At the r2SCAN meta-GGA level, a (1 1 0)-oriented NaCl-type GaTe surface (terminated by a half layer of GaTe, with GaTe beneath) shows a workfunction of 4.53 eV.
According to r²SCAN+rVV10 with HSE06 band edges, the point defect N_Se in delta-GaSe (Wyck. 2b, frac. coords. 1/3 2/3 0.61) has a (-1/0) CTL above the VBM of 0.13 eV and a (-1/0) CTL below the CBM of 1.73 eV.
According to r²SCAN+rVV10 with HSE06 band edges, the point defect Nd_Cd in MgCd4Se5 (No. 82) (optimal growth conditions for forming the defect) has a defect formation energy at mid-gap of 0.67 eV.
At the r2SCAN meta-GGA level, a (10-14)-oriented AgInS2 surface (No. 166) (AgInS2-terminated, with AgInS2 beneath) shows a surface energy γ of 0.40 J/m².
According to r²SCAN with HSE06 band edges, the point defect K_Ba in paralstonite BaCa(CO3)2 (remark: further charges may be stable) has a free-to-bound emission linewidth at 300 K (electron capture in charge state 0) of 0.71 eV.
According to r2SCAN meta-GGA, a (0001)-oriented Sr9In3O2 surface (No. 164) (In-terminated, with 3 Sr beneath) has an average surface stress (f_xx + f_yy)/2 (positive in tension) of 0.2 N/m.
According to PBE0, the N_O–V_Al pair in θ-Al2O3 (remark: N_O–v_Al(+2) can rearrange into a lower defect; N_O–v_Al can rearrange into a lower defect; the host may rearrange around v_Al(+1)) has an association energy (energy cost of separating the pair) for (N_O-V_Al)[+2] formed from N_O[+1] + V_Al[+1] of 5.38 eV.
At the r²SCAN with HSE06 band edges level, the point defect N_Se in YSc3Se6 (No. 11) (crystallographic site 2e, x/a = 0.45, y/b = 0.25, z/c = 0.11) shows a (-1/0) CTL above the VBM of 0.03 eV and a (-1/0) CTL below the CBM of 1.14 eV.
According to r2SCAN meta-GGA, a (0 1 0)-oriented SrSi6N8 surface (No. 44) (terminated by 2 N, with N beneath) has an outward relaxation of surface N atoms relative to the slab center of -0.11 angstrom.
At the r²SCAN with HSE06 band edges level, Pm on Zn's site in MgZn3Se4 (I-42m) (site 4d at 0 0.5 0.25, in the growth that favours it most) shows a formation energy (charge +1, Fermi level at VBM) of -0.27 eV, a formation energy (charge 0, Fermi level at VBM) of 2.38 eV and a formation energy (charge -1, Fermi level at VBM) of 5.50 eV.
At the r2SCAN meta-GGA level, a (0 0 1)-oriented Ag2Al2SeS3 surface (No. 5) (Ag-terminated, with Se beneath, from the bulk band edges) shows an electron affinity of 3.68 eV.
According to r2SCAN meta-GGA, a (11-23)-oriented Zr3O surface (No. 167) (terminated by a half layer of O, with 3 Zr beneath) has an outward relaxation of surface O atoms relative to the slab center of -0.28 angstrom.